Calculated properties

Within PET-OMat-S (machine-learned potential), La<sub>2</sub>Mn<sub>2</sub>I in P-6m2, hexagonal is found to have a formation energy of -0.47 eV/atom.

Within MACE-MPA-0 (machine-learned potential), LaYTe<sub>3</sub> in P3m1, trigonal is found to have a formation energy of -1.39 eV/atom.

Cs2MnNiI6 in P-3m1 was studied in PBE, where its formation energy equals -0.92 eV/atom.

Within PBE+D3(BJ), Al4PAs2Sb in Cm is found to have a formation energy of -0.34 eV/atom.

Within PBE, BiPb<sub>2</sub>TaO<sub>6</sub> in Pmm2, orthorhombic is found to have a formation energy of -1.71 eV/atom.

Within MACE-MPA-0 (machine-learned potential), BiAlPAs in P3m1, trigonal is found to have a formation energy of -0.12 eV/atom.

Within PET-OMat-S (machine-learned potential), Hf<sub>3</sub>Ge<sub>3</sub>N<sub>8</sub> in R3, rhombohedral is found to have a formation energy of -0.71 eV/atom.

Hf<sub>5</sub>CN<sub>4</sub> in C2/m, monoclinic was studied in PET-MAD-S 1.6 (machine-learned potential), where its formation energy equals -1.80 eV/atom.

Zr<sub>2</sub>VRu<sub>3</sub>Si<sub>3</sub> in Amm2, orthorhombic was studied in PBE (remark: doubtful: it includes the strain energy of another functional's geometry), where its formation energy equals -0.76 eV/atom.

MgTi<sub>2</sub>O<sub>5</sub> in Cmc2<sub>1</sub>, orthorhombic was studied in BLYP, where its formation energy equals -3.23 eV/atom. Measurements on MgTi2O5 (Cmcm) find a formation enthalpy of -2508.1 kJ/mol (298 K).

Within PET-MAD-S 1.6+D3(BJ) (machine-learned potential), ordered In<sub>0.5</sub>Sc<sub>0.5</sub>N in R3m, rhombohedral is found to have a formation energy of -1.03 eV/atom.

Within PET-OMAD-S (machine-learned potential), Au<sub>4</sub>InSn in R3, rhombohedral is found to have a formation energy of -0.09 eV/atom.